rVV10 gives Cd1 Hg3 O4 (Pm) (+2% equibiaxial strain in (010), other strain components zero) a strain energy E$_s$ of 6.600 meV atom⁻¹ and a mean biaxial stress (tension positive) of 3.030 GPa.
r2SCAN predicts that Hg3 Mg1 S1 Se2 Te1 (Cm) (+1.2% (100) biaxial strain) has a strain energy E$_s$ of 2.077 meV atom⁻¹ and a mean biaxial stress (tension positive) of 0.946 GPa.